Simulation summary

r²SCAN gives CaWN2 (space group P21/m, no. 11) a ρ of 9.08 g/cm^3, an E_compound − E_competing phases of 165 meV atom⁻¹, a cohesive energy of 5.84 eV atom⁻¹ and a density of states at the Fermi level of 0.17 per eV per atom.

HSE gives Ta2FeCoSiSb (space group Pmn21, no. 31) a calculated minimum direct band gap of 2.05 eV.

r²SCAN predicts that ZrCuGe (space group I4/mmm, no. 139) has a mean formation energy of a set of vacancies of 2.34 eV.

r2SCAN+rVV10 gives a (131)-oriented surface of (CO2)(TeF6)2 (space group C2/m, no. 12) an E_surf of 0.12 J/m².

r²SCAN gives HfRe2 (space group P63/mmc) a magnetic moment per atom of 0.00 μ_B/atom.

r²SCAN predicts that Lu2SiO4(O2) (space group C2/c, no. 15) has a V/N of 12.1 A^3/atom.

PET-MAD corrected by r2SCAN+U, by classical dynamics predicts that Y3Bi5O12 (space group I213, no. 199) (element: O, temperature: 1200, vacancies: 2) (remark: an upper limit) has a log₁₀ of the oxygen self-diffusion coefficient (or its upper limit) from molecular dynamics with a DFT-corrected interatomic potential at 1200 K with 2% of O sites vacant of -5.61 cm²/s and a logarithm of the oxygen ion conductivity (or its upper limit) at 1200 K with 2% vacancies on the oxygen sublattice of -0.09 log₁₀ of S/cm.

derived from HSE06, and from the study of doping limits (r2SCAN, against HSE06's band edges) gives Zn4PS2I (space group I-4) an energy span from the hole-doping limit to the electron-doping limit of 0.55 eV.

HSE predicts that Ac2GaAlO6 (space group P4/mmm, no. 123) has a calculated band-gap energy of 5.43 eV.

r2SCAN+rVV10 gives a (110)-oriented surface of CuBe2GaTe4 (space group Pmn21, no. 31) an ionization potential (IP) of 5.17 eV.

r2SCAN+rVV10 predicts that a (0001)-oriented surface of Cu5Sn6Sb2 (space group R-3m, no. 166) has an E_surf of 0.48 J/m².

DD-r2SCANH with spin-orbit coupling predicts that dilead trioxide (space group R-3, no. 148) has a smallest vertical gap relative to the band gap Eg, both from DD-r2SCANH of 0.43 eV.